Simulation summary

Calculations on the elementary step (CH$_3$)$_3$CNH$_2$* → (CH$_3$)$_3$CNH* + H* on F-covered Mo(110) with 10.7 preadsorbed F atoms per nm² (surface cell area 1.12 nm²) with rev-vdW-DF2 (remark: the layer has a lower arrangement that the search missed; the layer rearranges into a higher form than its reference, and a lower one may exist) yield a N-H distance in the transition state (breaking bond) of 1.45 Å, a magnitude of the transition state's imaginary frequency (rigid slab) of 1233 cm-1, a net Bader charge on the adsorbate in the transition state of -0.13 e and a zero-point correction to the forward barrier of -0.18 eV.

Calculations on the reaction Hf(MeCp)(NH)* → Hf(MeCp)N* + H* on Hf/N-terminated HfN(100) with rev-vdW-DF2 (remark: the barrier may be too low, as DFT didn't follow the whole path) yield a N-H distance in the transition state (breaking bond) of 1.46 Å, a magnitude of the transition state's imaginary frequency (rigid slab) of 1261 cm-1, a net Bader charge on the adsorbate in the transition state of -0.65 e and a zero-point correction to the forward barrier of -0.11 eV.

With rev-vdW-DF2, we obtain for the reaction NH3* → NH2* + H* on Sc/Si-terminated ScSi(010) (axes c < a < b) a N-H distance in the transition state (breaking bond) of 1.57 Å, a magnitude of the transition state's imaginary frequency (rigid slab) of 1154 cm-1, a net Bader charge on the adsorbate in the transition state of -0.64 e and a zero-point correction to the forward barrier of -0.23 eV.

With rev-vdW-DF2, we obtain for the reaction NH* → H* + N* on Rh(100) a N-H distance in the transition state (breaking bond) of 1.49 Å, a magnitude of the transition state's imaginary frequency (rigid slab) of 1168 cm-1, a net Bader charge on the adsorbate in the transition state of -0.65 e and a zero-point correction to the forward barrier of -0.18 eV.